Simulation summary

[PBEsol+U] zinc telluride, +1.5% shear strain between [001] and [110]: lowest optical phonon frequency at Γ (imaginary shown as negative) = 180.8 cm⁻¹